First-principles data

* Ga6Al2TeSe7 in P3m1, (10-10)-plane biaxial strain: -0.5%: PBE+D3(BJ) volume 25 Å³ per atom
* Pb2HfZrO6 in P4/mmm: revPBE (remark: doubtful) hole mass (harmonic mean over directions) 0.479 m_e
* CuSnO2 in P4/nmm: rev-vdW-DF2 volume 15 Å³ per atom
* WSSe in R3m: MACE-MPA-0 (machine-learned potential) (remark: doubtful: it includes the strain energy of another functional's geometry) formation energy -0.6 eV per atom